Calculated properties

Within DFT (r2SCAN), RbCsAg3AuP2 (Cm, monoclinic) is found to have a frequency of the lowest Γ-point optical mode (negative values denote imaginary frequencies) of 32.72 cm⁻¹.

CaPtSn2Si (I4mm, tetragonal) was studied in DFT-PBEsol, where its frequency of the lowest Γ-point optical mode (negative values denote imaginary frequencies) equals 76.73 cm⁻¹.